Simulation summary

Formula; Space group; System; Method; Median free path of the heat carriers [nm]; Median vg (heat carriers) [km/s]; Median τ of heat-carrying phonons [ps]
CaNb2O3(PO4)2; C2/c; at 600 K; r2SCAN; 3.1; 3.1; 1.2
Ga2Te5; C2/m; at 300 K; r²SCAN+rVV10; 24; 1.4; 17
monoclinic wolframite-type WCuO₄; -; at 600 K; r2SCAN; 9.8; 2.6; 3.6
TaMoN; P4/nmm; at 600 K; r2SCAN; 38; 2.7; 14
CdCl2-type NiI₂; -; at 300 K; r²SCAN+U+rVV10; 20; 1.7; 11
MgCaSrAsP; #36; at 300 K; r²SCAN+rVV10; 37; 2.7; 11
Gd₂SiO₅; #15; at 600 K; r2SCAN; 12; 2.4; 3.9
MgAl2TeO6; C2/c; at 300 K; r2SCAN; 61; 3.4; 15